| formula | space group | case | theory | remark | result |
|---|---|---|---|---|---|
| gaseous BH2Ph | - | name: phenylborane | ωB97X-D3(BJ) | - | B-H distance (center to ligand) 1.201 Å; B-C distance (center to ligand) 1.541 Å; C-B-H angle 120 degrees; H-B-H angle 119 degrees |
| the gas-phase dissociative electron attachment e⁻ + AlH2(tBu) → AlH(tBu)⁻ + H | - | - | B2GP-PLYP-D3(BJ)//ωB97X-D3(BJ) | not checked against measurements | thermochemical threshold energy at 0 K 2.46 eV |
| m-hafnium dioxide | - | W<sub>Hf</sub>, net magnetization 2 μB (q = -2), 1 μB (q = -3), metastable geometry for q = -2 | DD-r2SCAN | one charge is never the lowest (negative U); the same atoms are lower as another defect; such values missed their lab check | vertical photoionization energy (electron release from charge -3) 2.14 eV |
| TS2 for Si–N bond cleavage in Si(NH<sub>2</sub>)<sub>3</sub>–NH<sub>2</sub> (silicon nitride cluster model) by H<sub>2</sub>PO<sub>4</sub>⁻ in water | - | 3 further explicit waters, etchant at 1 mol/L, associative path; at this point: Si-N breaks | ωB97M-V/SMD//B3LYP-D4 | - | Si-N Wiberg bond order (bond to the leaving group) 0.12; intrinsic atomic orbital charge on the central Si 1.77 e; intrinsic atomic orbital charge on the leaving N -0.84 e |
| cubic boron monoarsenide | - | Cr<sub>B</sub>, q = +1, S = 2/2, without phonon–carrier scattering, n<sub>def</sub> = 1×10²⁰ cm⁻³ | HSE06 (partly with r2SCAN force constants) + T-matrix and Boltzmann transport | the same calculation in r2SCAN missed its lab check on dopants that give free carriers; leaves out scattering by the defect's spin or reorientation; from a small supercell, whose images affect the defect strongly | mean phonon-defect scattering rate from the force-constant change alone (1.5 THz) 1.1 ns⁻¹; mean phonon-defect scattering rate from the force-constant change alone (2 THz) 4.6 ns⁻¹; mean phonon-defect scattering rate from the force-constant change alone (3 THz) 220 ns⁻¹; mean phonon-defect scattering rate from the force-constant change alone (4 THz) 110 ns⁻¹; mean phonon-defect scattering rate from the force-constant change alone (6 THz) 78 ns⁻¹; mean phonon-defect scattering rate from the force-constant change alone (8 THz) 60 ns⁻¹ |
| clean AlN(10-10) | - | C atom (bonded to 2 O, and to N of the surface) of intact adsorbed CO2, at a coverage of 1.08/nm² | r2SCAN ΔSCF on r2SCAN+rVV10 geometries | its lab check passed, but had no case like this; less sure, as electrons probably drifted into a level that the hole pulls down | core-level C 1s binding energy (from the vacuum level of the adsorbate-free surface, calibrated to one measured line) 294.20 eV |
| interstitial O at the coincidence interface of C54 TiSi2(001) with Ta-terminated WC-type TaN(0001) | - | a single solute atom per 1.38 nm², 7:19 in-plane cell ratio, misoriented by 4.2°, TaN strained -1.2%/-1.8%, shortest axis taken as a and longest as c | GGA-PBEsol | the same calculation in r2SCAN missed its lab check; an idealized interface, with no sites tried inside the TaN; the conductor would break within itself first | Rice-Wang change in the work of separation per solute atom (negative if embrittling) (solute on the TiSi2 fracture surface) -0.61 eV |
| melt-quenched amorphous InGaZnO<sub>4</sub> (quench rate 270 K/ps) | - | H atom (neighbours Zn at 1.61 Å (which has 3 O), Zn at 1.64 Å (2 O); nearest O at 2.93 and 3.04 Å) at an O vacancy holding two H (charge 0; as two H on metals; the missing O was bonded to 3 Zn; nearest metals Zn at 1.6 Å, Zn at 2.1 Å, Zn at 2.3 Å, Zn at 3.1 Å and In at 3.7 Å) | HSE06 on r2SCAN geometries | such values missed their lab check, which had only other elements; a learned potential made the glass | quadrupole coupling C_Q of ²H 0.105 MHz; field-gradient asymmetry η 0.10 |
| Si<sub>0.5</sub>Ge<sub>0.5</sub>(100) (2×1) reconstruction with one Cl on each atom of the dimers | - | etch step (*Si)SiCl3 + HCl(g) → *SiH + SiCl4(g) (HCl breaking the last Si-Si back bond; once the site has reacted with 2 Cl2), periodic surface cell, 1.22 nm² in area | RPBE//r2SCAN+rVV10 | r2SCAN+rVV10 missed its lab check on barriers; a barrierless path may exist; a higher saddle may lie on the way; includes the strain of a crowded layer; one random arrangement of the alloy; other bonds change too; the saddle covers only a later part of the step; the saddle covers only part of the step | reverse barrier (from the adsorbed products) 3.32 eV |
| OH-terminated amorphous TiO<sub>2</sub> (4.1 OH nm⁻²) | - | reaction O-H* + HfCl4 → O-HfCl3* + HCl, surface cell area 1.46 nm², p = 10 Pa | transition-state theory on ωB97M-V//r2SCAN+rVV10 | r2SCAN+rVV10 missed its lab check on sticking probabilities; one patch of a glass that a learned potential made; with estimated vibrations | Arrhenius activation energy of the reaction from the adsorbed state (250 °C) 0.65 eV; log10 of the rate constant of the reaction from the adsorbed state in s⁻¹ (250 °C) 6.7; log10 of the reverse rate constant in s⁻¹ (250 °C) 10.0; log10 of the reaction probability per collision (250 °C) 0.0 |
| bare W(110) | - | reaction [CH3O3S]* + MoCl5 → Cl* + [CH3O3S]MoCl4* at a full inhibitor layer of methanesulfonic acid (bound by MeSO3H → CH3SO3* + ½ H2; 6.1 per nm²), 1.48 nm² cell | optB88-vdW//r2SCAN+rVV10 | not checked against measurements; from a constrained structure, not a true saddle; the adsorbed precursor is ionized, so this holds only at about one per cell | activation barrier (from the adsorbed state) 4.61 eV |
| acetic acid adsorbed on amorphous Al2O3 with 7.2 OH per nm² | - | coverage 0.90 per nm², intact | HSE06-D3//r2SCAN+rVV10 | not checked against measurements; one small patch, and a learned potential made the glass; the surface is metastable, as it has a lower form | adsorption energy (negative if bound) -1.33 eV |
| the aqueous cleavage of the Ga-O bond of Ga(OH)2(H2O)-OSn(OH)3 (a cluster model of an oxide of In, Ga, Zn or Sn, such as IGZO or ITO) by acid hydrolysis with H3O⁺ | - | 3 further explicit waters, etchant at 1 mol/L, hydrolysis | r2SCAN-D4/SMD//B3LYP-D4 | this method missed its lab check; the change with temperature is unreliable; the metal has fewer neighbors than in many solids, so may react far more easily than its film; the metal may hold too few waters; ωB97M-V's barriers on metals are below measured ones; forms with a further bridge, which can be much lower, were left out | log10 of the Eyring rate per bond in s⁻¹ (80 °C, 1 mol/L of etchant) 5.6; log10 of the Eyring rate per bond in s⁻¹ (160 °C, 1 mol/L of etchant) 6.6 |
| orthorhombic Ni<sub>2</sub>Si (dinickel silicide) | #62 | Co<sub>Ni</sub>, Wyckoff 4c site of Ni, shortest interatomic distance 2.32 Å (to Si) | LAK + defect scattering theory | not checked against measurements | residual resistivity in the dilute limit (averaged over directions) 5.68 μΩ cm per at.% |
| interstitial O in a stack of amorphous SiO2 between Ru(0001) electrodes with 1.1 more O per nm² | - | 1.2 Å from the electrode's outer plane at interface 1, 10.5×10¹³ per cm² | HSE | one site in one model; only metastable here; run without spin | number of Bader electrons that the electrode gains from the defect -0.87; length of the O atom's shortest bond, to Ru 2.01 Å; Bader charge of the O atom -0.89 e |
| gas-phase dissociative electron attachment e⁻ + Si(NMe2)3(OEt) → Si(NMe2)2(OEt) + NMe2⁻ | - | - | PBE0-D3(BJ)//ωB97X-D3(BJ) | not checked against measurements | thermochemical threshold energy at 0 K 3.66 eV |
| In-Ga-Zn oxide (amorphous, 1:3:2 metal atomic ratio) | - | In atom (bonded to 5 O; 3.91 Å from the defect) at interstitial H (charge -1; as a hydroxyl; nearest metals Ga at 2.4 Å, Zn at 2.5 Å, In at 3.1 Å, Ga at 3.4 Å and Zn at 3.7 Å) | LAK on r2SCAN geometries | such values missed their lab check, which had only other elements; a learned potential made the glass; it may ionize in a larger cell; metals trap two of the electrons, and in HSE06 such forms are almost never as stable as charge +1; the sign means little, as η is near 1 | quadrupole coupling C_Q of ¹¹⁵In 180 MHz |
| Rh adatom (single) on Rh(111), top layer Rh_3Mg in composition | - | - | GGA-PBEsol | not checked against measurements; the added element's arrangement is assumed | hopping diffusion barrier in the easiest direction 0.923 eV |
| first transition state in the aqueous cleavage of the Al-N bond of Al(OH)2(H2O)-NHAl(OH)2(H2O) (a cluster model of AlN) by two HF | - | 3 further explicit waters, etchant at 1 mol/L, its parts already together, a path on which the metal first binds the new group; at this point: Al-F forms and H transfer | ωB97M-V/SMD//B3LYP-D4 | - | Al-N Wiberg bond order (bond to the leaving group) 0.46; intrinsic atomic orbital charge on the central Al 1.53 e; intrinsic atomic orbital charge on the leaving N -1.06 e; Al-F Wiberg bond order (forming bond) 0.14 |
| polar orthorhombic (Pca21) Hf0.5Zr0.5O2 with V on 12.5% of the cation sites and compensating vacancies on 3.12% of the cation sites | - | stress-free, one quasi-random Zr14Hf13V4O64 cell, uniform polarization reversal through the tetragonal structure | r2SCAN+rVV10 | not checked against measurements; the tetragonal structure is distorted; the reversed state isn't stable | barrier to reach the tetragonal phase 17.1 meV per formula unit |
| wurtzite GaN doped with 8.33% La on the cation sites | - | (0001) film, 0% epitaxial strain, one Ga<sub>44</sub>La<sub>4</sub>N<sub>48</sub> SQS supercell | r²SCAN | not checked against measurements | electromechanical coupling kt² 1.9 % |
| bare (110) face of molybdenum | - | reaction HCOOH → CHO2* + H* (by C-H scission), 1.12 nm² of surface per supercell | rev-vdW-DF2//r2SCAN+rVV10 | r2SCAN+rVV10 missed its lab check on barriers | activation barrier (from the adsorbed state) 0.41 eV; transition-state energy (relative to the separated reactants) -1.28 eV |
| amorphous In-Ga-Zn oxide (In:Ga:Zn = 2:2:1) | - | Ga atom (bonded to 4 O; 2.51 Å from the defect) at interstitial H (charge -1; as a hydroxyl; nearest metals Ga at 2.5 Å, In at 2.7 Å, Ga at 3.2 Å, In at 3.2 Å and Ga at 3.5 Å) | LAK on r2SCAN geometries | such values missed their lab check; a learned potential made the glass; it may ionize in a larger cell; metals trap two of the electrons, and in HSE06 such forms are almost never as stable as charge +1; includes a lasting rearrangement of the glass | quadrupole coupling C_Q of ⁷¹Ga 18.0 MHz |
| intermediate in the gas-phase ligand metathesis AlH(CH<sub>3</sub>)<sub>2</sub> + Al(C<sub>2</sub>H<sub>5</sub>)<sub>3</sub> → Al(C<sub>2</sub>H<sub>5</sub>)(CH<sub>3</sub>)<sub>2</sub> + AlH(C<sub>2</sub>H<sub>5</sub>)<sub>2</sub> | - | spin singlet, original and newly formed bonds coexisting | PBE0-D3(BJ)//ωB97X-D3(BJ) | not checked against measurements | enthalpy at 298 K relative to the separated reactants -127.5 kJ/mol |
| bixbyite indium sesquioxide | - | Be<sub>In</sub>, In site of point symmetry C2, -1 charge state, Be displaced from the lattice site on relaxation | GGA-PBEsol | - | on-site force constant of Be (softest direction) 6.4 eV/Å²; on-site force constant of Be (intermediate direction) 13.0 eV/Å²; on-site force constant of Be (stiffest direction) 14.8 eV/Å² |
| OH-terminated amorphous Ta<sub>2</sub>O<sub>5</sub> (4.7 OH nm⁻²) | - | inhibitor layer of 3-hexyne (bound by hexyne + H* → C6H11*), 1.27 nm² of surface per supercell | r2SCAN+rVV10 | this method missed its lab check on layers' densities and losses; one patch of a glass that a learned potential made; the slab has a lower form; this layer may not form | reaction energy per added molecule (from 0 to 0.8 per nm²) -2.00 eV; reaction energy per added molecule (from 0.8 to 1.6 per nm²) -1.95 eV; reaction energy per added molecule (from 1.6 to 2.4 per nm²) -1.78 eV; reaction energy per added molecule (from 2.4 to 3.1 per nm²) -1.78 eV; reaction energy per added molecule (from 3.1 to 3.9 per nm²) -1.31 eV |
| aqueous Si-O hydrolysis of low-k OSG (cluster model Si(CH<sub>3</sub>)<sub>3</sub>-OSiH<sub>3</sub>) | - | pure water, 3 explicit water molecules added, direct reaction, no adduct formed | r2SCAN-D4/SMD//B3LYP-D4 | this method missed its lab check; the change with temperature is unreliable | log10 of the Eyring rate per bond in s⁻¹ (80 °C, in pure water) -9.1; log10 of the Eyring rate per bond in s⁻¹ (160 °C, in pure water) -6.6 |
| wurtzite GaN doped with 58.3% Sc on the cation sites | - | stress-free, Sc<sub>28</sub>Ga<sub>20</sub>N<sub>48</sub> SQS supercell, one configuration, monodomain | r2SCAN+rVV10 | not checked against measurements | elastic constant C11 263 GPa; elastic constant C12 165 GPa; elastic constant C13 132 GPa; elastic constant C33 114 GPa; elastic constant C44 100 GPa |
| O_i in a-In-Ga-Zn-O (In:Ga:Zn = 2:3:1) | - | site hosting a peroxide anion at net defect charge 0, cation–O distances 1.97 Å (Ga), 2.33 and 2.58 Å (both In) for one atom, 2.29 and 2.43 Å (both In) for the other | HISS | a learned potential made the glass; not checked against measurements, and a related check on crystals missed; a single hole may be bound too weakly; one site in one model | transition level below conduction band (0/-1) 1.62 eV; transition level below conduction band (-1/-2) 1.82 eV; transition level above valence band (0/-1) 2.16 eV; transition level above valence band (-1/-2) 1.96 eV |
| tetragonal WSi<sub>2</sub> (tungsten silicide) | #139 | substrate-free layer, 0.68 nm thick, parallel to the (110) plane, 3 atomic layers thick, top surface covered by an ordered hydrogen overlayer at 5.6 atoms nm⁻² | PBEsol on rescaled r2SCAN geometries | this method missed its lab check on elements' work functions | work function (mean of the top and bottom faces) 4.82 eV |
| the gas-phase oxygen transfer Rh(acac)(CO) + N2O → RhO(acac)(CO) + N2 | - | acac: acetylacetonate | ωB97M-V//ωB97X-D3(BJ) | this method missed its lab check on transition metals' reaction enthalpies | reaction enthalpy at 298 K -149.2 kJ/mol; Gibbs energy of reaction at 100 °C and 1 bar -152.3 kJ/mol; Gibbs energy of reaction at 200 °C and 1 bar -153.2 kJ/mol; Gibbs energy of reaction at 300 °C and 1 bar -154.2 kJ/mol; Gibbs energy of reaction at 400 °C and 1 bar -155.3 kJ/mol |
| the reaction B2* → 2 B* on Al/Ir-terminated IrAl(110) | - | - | r2SCAN+rVV10//rev-vdW-DF2 | not checked against measurements | reaction energy (each species adsorbed separately) -0.95 eV |